Computed values

compound & space group & case & method & remark & result \\
\hline
KRhSe2 & R-3m & - & PET-OMat-S (machine-learned potential) & - & VRH shear modulus G 28.19 GPa; aggregate Young's modulus Y (VRH) 71.27 GPa; single-crystal elastic constant C11 113.0 GPa; single-crystal elastic constant C12 30.84 GPa; single-crystal elastic constant C13 30.25 GPa; single-crystal elastic constant C33 62.39 GPa \\
Rb₂HfCl₂I₄ & C2/m & uniaxial strain ε = +1% along [100] & HSE06 & without LO-TO splitting & highest Γ-point phonon frequency 286 cm⁻¹ \\
TiV₃In₂C₂ & P3m1 & - & MS0 & - & N(E) within ~0.2 eV of E_F 0.570 states/eV per atom \\
Mo₂H & C2/m & - & PBEsol & - & V/N 11.0 Å^3/atom \\
In₃Ga₂As₄Sb & R3m & biaxially strained by -1% in the (0001) plane & PBEsol & - & lowest ω_opt(Γ) (< 0 if imaginary) 26.65 cm⁻¹ \\
BaCaSn & P4/nmm & - & PET-OMat-S (machine-learned potential) & - & VRH shear modulus G 14.73 GPa; aggregate Young's modulus Y (VRH) 36.64 GPa; single-crystal elastic constant C11 46.31 GPa; single-crystal elastic constant C12 6.93 GPa; single-crystal elastic constant C13 16.82 GPa; single-crystal elastic constant C33 41.08 GPa \\
Ca₃MgSe₄ & Imm2 & - & PBEsol & - & harmonic average of the effective mass of holes over crystal directions 0.381 m_e; VRH shear modulus G 11.54 GPa; aggregate Young's modulus Y (VRH) 31.69 GPa; max. Γ phonon freq. (computed cell) 260.2 cm⁻¹; Poisson's ratio ν_H in the Hill approximation 0.374; longitudinal acoustic velocity (polycrystalline average) 4.189 km s⁻¹ \\
Ca₂Au₂PSb & P3m1 & pressure: 2 GPa & vdW-DF-cx & - & N(E) within ~0.2 eV of E_F 0.148 states/eV per atom \\